Simulation summary

At the r2SCAN level, Cs2InCrI2Cl4 [I4/mmm] (remark: doubtful: the cell and its end members may not have kept one structure) shows an energy of mixing ΔE_mix (reference states: Cs2InCrCl6 and Cs2InCrI6, both in space group Fm-3m) of 27.46 meV/atom.